Computed values

hexagonal Fe6Ge2P [#189], neutral V_Fe defect (13-fold site), supercell of 27 atoms | HISS | DOS near EF (about ±0.4 eV): 0.280 states/eV per atom | DOS spin polarization near EF: -1.76 % | total spin magnetic moment of the cell: 42.77 μB | maximum atom-resolved spin moment: 3.058 μB
tetragonal AgCrY2C [#123], neutral V_Y defect, supercell of 30 atoms | r²SCAN | max. displacement of host atoms: 0.094 Å
orthorhombic Co6Mn5Si [#71], (001) facet, film thickness 17.8 Å | PBEsol | DOS near EF (about ±0.2 eV): 0.859 states/eV per atom | DOS spin polarization near EF: 47.77 % | maximum atom-resolved spin moment: 3.258 μB
cubic Pd2ZrMg [#225], (110) facet, film thickness 6.9 Å | PET-MAD-S 1.6 (machine-learned potential) | surface energy: 1.36 J m-2
monoclinic PdIrSr4 [#15], (001) facet, film thickness 9.6 Å | r²SCAN | DOS near EF (about ±0.2 eV): 0.678 states/eV per atom
La2PdSi3 [Fmmm], neutral Si-on-Pd antisite, 24-atom cell | TM | DOS near EF (about ±0.4 eV): 0.390 states/eV per atom
rhombohedral SnSb2Te4 [#166], Cl_Te defect (3-fold site), sublattice concentration 1/16 | r²SCAN+rVV10 | a-axis length: 4.358 Å | c-axis length: 41.35 Å | mean dopant-site bond length (CN = 3): 2.966 Å | lattice volume change on a per-atom basis: -0.612 %
Sr2Ag4Te3S [Amm2] | BEEF-vdW | formation enthalpy: -0.70 eV/atom